Q: What does HSE give for Ba2Sc2O5 [P4/mmm, No. 123] (at 6 GPa)?
A: The unit cell dimension a is 4.082 Å, the cell length c is 8.042 Å, the density is 5.510 g/cm^3, the average nearest-neighbor distance ⟨dNN⟩ is 2.185 Å, the shortest Ba nearest-neighbour distance is 2.697 Å and the longest Ba–X distance (X = first-shell neighbor) is 3.044 Å.

Q: What does r²SCAN give for MoPt2-type VPt2 [Immm, No. 71] (-2.25% biaxial strain in the (010) plane) (remark: without LO-TO splitting)?
A: The top zone-centre optical mode is 232 cm⁻¹.